## Te-substituted β-Ga2O3 (C2/m, Te on Ga sites, Te/(Te+Ga) = 4.17 at.%, 1.6×10²¹ cm⁻³), dopants neutral and periodically repeated, 6-fold coordinated by O, cell held at the undoped r2SCAN lattice, Wyckoff site symmetry m
r2SCAN meta-GGA results
remark: not checked against measurements; another form is close in energy, and other methods may prefer it
average Te nearest-neighbor distance: 2.260 Å
min. NN distance of Te: 2.107 Å
longest bond distance from Te to its first coordination shell: 2.514 Å
magnitude of the Te off-centring from the lattice site: 0.37 Å
net magnetic moment per dopant: 1 μ_B
average first-nearest-neighbor (1NN) distance at the host site prior to substitution: 1.998 Å